First-principles data

Calculations on WMoSe4 in #6 with PBE+D3(BJ) yield a volume per atom of 20.3 Å^3/atom.
Calculations on Al2SeS in P-6m2 (-2.25% biaxial strain in the (0001) plane) with r²SCAN+rVV10 yield a volume per atom of 22.6 Å^3/atom.